Simulation summary

wurtzite gallium nitride [P63mc, hexagonal], S incorporated on the N sublattice paired with Fe incorporated on the Ga sublattice, charge +1, spin 5/2, about C3v symmetry, nucleus: Ga with 4 N at 1.94 to 1.96 Å, 3.23 Å from the atom with the most spin, mean of 6 alike by r²SCAN on HSE06 geometries -> quadrupole coupling eQVzz/h of ⁶⁹Ga -5.39 MHz, net spin on the atom (in its Voronoi cell) 0.011 electrons